Computed values

VMnIrNi [Pmmm], Ti substituting for V, 1 in 8
functional: PBEsol
remark: doubtful
density of states within about 0.4 eV of the Fermi energy: 0.813 states/eV per atom
spin polarization P close to the Fermi level: -3.93 %
total magnetic moment per cell: 11 μ_B
largest on-site spin moment: 1.920 μ_B

ScHf2Co4Si4 [C2/m], Nb substituting for Hf, 1 in 6
functional: r2SCAN
density of states within about 0.4 eV of the Fermi energy: 0.586 states/eV per atom

Ti2Sn [P63/mmc], Be dopant on a Sn site (Be(Sn)), 1/12 substitution
functional: r2SCAN
remark: doubtful: the average over energy may be far from the value at the Fermi level itself, and can even change the other way
density of states within about 0.4 eV of the Fermi energy: 0.842 states/eV per atom

USi3 (uranium trisilicide) [Pm-3m]
functional: HSEsol
density of states within about 0.4 eV of the Fermi energy: 0.505 states/eV per atom

Ni2Au3CuSn6 [P-31m], Li dopant on an Au site (Li(Au)) (next to 2 Ni and 6 Sn), 1/9 substitution
functional: BEEF-vdW
density of states within about 0.4 eV of the Fermi energy: 0.447 states/eV per atom

Y2Pt3Pd3 [Pmmm]
functional: rev-vdW-DF2
density of states within about 0.4 eV of the Fermi energy: 0.673 states/eV per atom

Nb2Mn3Ge [R-3m], neutral vacant Mn site (Va(Mn)), periodic cell with 24 atoms
functional: HSE06
density of states within about 0.4 eV of the Fermi energy: 0.667 states/eV per atom
spin polarization P close to the Fermi level: 5.20 %
largest on-site spin moment: 3.751 μ_B

ScMnAl [Imma], neutral Sc on the Al site (Sc(Al)), periodic cell with 36 atoms
functional: HSE06
density of states within about 0.4 eV of the Fermi energy: 0.572 states/eV per atom
spin polarization P close to the Fermi level: -32.03 %
total magnetic moment per cell: 35.68 μ_B
largest on-site spin moment: 3.739 μ_B